Computed values

When the reaction SiH2Cl* → SiH* + HCl(g) (elimination from an adsorbed fragment; the group's Cl leaves with one of its own H atoms) at two bonded surface atoms (Si-SiH2Cl and Si-H) on otherwise H-covered Si(110) (1.25 nm² cell) is calculated with rev-vdW-DF2//r2SCAN+rVV10 (remark: not checked against measurements), the energy barrier is 2.49 eV, the reverse barrier height with respect to the products in their adsorbed state is 0.03 eV and the overall energy barrier including desorption (largest rise from any state to a later one) is 2.73 eV.

We ran HSE06-D3(BJ)//r2SCAN+rVV10 on the reaction SiH2Cl* → SiHCl* + H* (decomposition of an adsorbed fragment; the group's H moves to a surface Si atom that is three or more bonds from its site, and its Si atom bonds to a surface Si atom that is two bonds from its site) at the two atoms of one dimer (Si-SiH2Cl and Ge-Cl) on otherwise unpassivated Si(001)-(2×1) (2.36 nm² simulation cell) (remark: r2SCAN+rVV10 missed its lab check on barriers; a bare dimer is flat rather than buckled in some state; a spin crossing wasn't calculated; its electronic state is in doubt) and found that its energy barrier is 1.01 eV and its E$_a$,rev is 1.53 eV.

When the etch step (*O)3SiF + CF2(g) → (*O)2SiF-CF2-*O (CF2 inserting into the Si-O back bond) on (101) face of low cristobalite (SiO$_2$) bearing 4.9 F atoms per nm² (lateral cell size: 1.63 nm²) is calculated with RPBE//r2SCAN+rVV10 (remark: r2SCAN+rVV10 missed its lab check on barriers), the E$_a$ (from the adsorbed state) is 0.76 eV, the saddle-point energy relative to the separated-reactant asymptote is 0.83 eV, the E$_a$,rev is 0.77 eV and the effective activation energy E$_a$,eff (greatest rise from any state to any later state) is 0.83 eV.

We ran r2SCAN+rVV10 on the reaction [C4H4N]* + MoCl5 → Cl* + [C4H4N]MoCl4* at a full inhibitor layer of pyrrole (bound by pyrrole → C4H4N* + ½ H2; 4.6 per nm²) on clean molybdenum (110) surface (1.54 nm² periodic slab model) (remark: not checked against measurements; an unconfirmed saddle; the adsorbed precursor is ionized, so this holds only at about one per cell) and found that its activation barrier relative to the adsorbed state is 1.47 eV.

We ran ωB97M-V//r2SCAN+rVV10 on the reaction GeH4 → GeH3* + H* (with the H going to the surface's O) on amorphous Al2O3 with 7.2 OH per nm² (1.11 nm² cell) (remark: r2SCAN+rVV10 missed its lab check on barriers; includes a surface proton's move; one patch of a glass that a learned potential made; the slab has a lower form) and found that its activation barrier relative to the adsorbed state is 1.81 eV.

We ran rev-vdW-DF2//r2SCAN+rVV10 on the reaction N-H* + RuO4 → N-RuO3(OH)* on β-Si$_3$N$_4$(0001) functionalized with Si-H (6.0 nm⁻²) and NH (6.0 nm⁻²) (1.50 nm² periodic slab model) (remark: r2SCAN+rVV10 missed its lab check on barriers; an electron probably moves on adsorption) and found that its activation barrier relative to the adsorbed state is 1.72 eV.

We ran r2SCAN+rVV10 on the reaction SiH3CH3(g) → SiH2CH3* + H* (dissociative adsorption) at two neighbouring top atoms (bare C and bare C) on otherwise H-saturated 4H-SiC(000$\bar{1}$) (0.98 nm² simulation cell) (remark: this method missed its lab check on barriers; a spin crossing wasn't calculated; its electronic state is in doubt) and found that its E$_a$ from the adsorbed state is 0.35 eV, its ΔE$_{TS}$ with reactants at infinite separation as reference is 0.03 eV, its E$_a$,rev is 4.31 eV and its ΔE‡_overall, largest rise from any state to a subsequent one is 0.35 eV.

We ran rev-vdW-DF2 on r2SCAN+rVV10 geometries on the reaction Si-C + NH3 → Si-NH2 + H-C of one molecule with one Si-C bond in amorphous SiBCN with 8% H (modelled as Si28B24N54C8H10) (at one 1.88 Å bond picked as typical, with the attacked Si bonded to 3 N and 1 C, and the leaving C to 1 B and 3 Si at angles of 77°, 99° and 115° to the bond) (remark: barely checked against measurements; the glass is a bond-switching model; other bonds change too; this glass's gap and easiest reactions may be those of defects; probably about 0.2 eV too low, to judge by coupled cluster on molecules; the highest of 2 saddles; the H passes by way of another atom; includes the molecule's move from another atom, where it may react more easily; a higher saddle may lie on the way; the search may have missed a lower form) and found that its activation energy E$_a$ from the lowest-energy pre-reaction state at the bond is 3.66 eV.

When the reaction MoO2Cl* + H2 → MoHOCl(OH)* on amorphous TiO$_2$ with 4.1 OH per square nanometre, following O-H* + MoO$_2$Cl$_2$ → O-MoO$_2$Cl* + HCl (1.46 nm² periodic slab model) is calculated with r2SCAN+rVV10 (remark: not checked against measurements; one patch of a glass that a learned potential made; the precursor's own reaction is doubtful), the activation barrier relative to the adsorbed state is 1.47 eV, the ΔE‡ relative to the separated reactants is 1.42 eV and the ΔE$_r$ for forming the adsorbed products from the non-interacting reactants is 0.04 eV.

When the reaction aniline → C6H6N* + H* (by C-H scission, on the surface's metal atoms) on W(110) + (2×1)-O(3-fold hollow) at θ = 1/2 (1.13 nm² periodic slab model) is calculated with rev-vdW-DF2//r2SCAN+rVV10 (remark: r2SCAN+rVV10 missed its lab check on barriers), the activation barrier relative to the adsorbed state is 1.03 eV and the ΔE‡ relative to the separated reactants is -0.15 eV.

When the reaction O-H* + Ru(tmm)(CO)3 → O-Ru(CO)3(tmm·H)* (Ru(tmm)(CO)3 = tricarbonyl(trimethylenemethane)ruthenium) on amorphous MoO3 with 4.1 OH per nm² (a model of molybdenum's native oxide) (1.46 nm² cell) is calculated with rev-vdW-DF2//r2SCAN+rVV10 (remark: r2SCAN+rVV10 missed its lab check on barriers; one patch of a glass that a learned potential made), the activation barrier relative to the adsorbed state is 0.84 eV and the ΔE‡ relative to the separated reactants is 0.18 eV.

We ran HSE06-D3(BJ)//r2SCAN+rVV10 on the reaction C11H19O2* + H* → Hthd at a full inhibitor layer of 2,2,6,6-tetramethyl-3,5-heptanedione (enol) (bound by Hthd + OH* → C11H19O2* + H2O; 1.7 per nm²) on a-HfO$_2$ with a surface OH coverage of 6.7 per nm² (1.19 nm² periodic slab model) (remark: r2SCAN+rVV10 missed its lab check on layers' densities and losses; one patch of a glass that a learned potential made) and found that its energy barrier is 1.32 eV, its reaction energy to the adsorbed products is 1.07 eV, its reaction energy ΔE, products fully separated is 1.99 eV and its desorption energy E$_{des}$ of the gas-phase product is 0.92 eV.